First-principles data

intermetallic TaAl in Cmcm, orthorhombic by MS0 → electronic density of states near the Fermi level (within about 0.2 eV) 0.446 states/eV per atom, average Fermi velocity 5.218 10⁵ m/s
Br1 Cl1 Sr1 in P4/nmm, tetragonal by MN15 → volume 31.0 Å³ per atom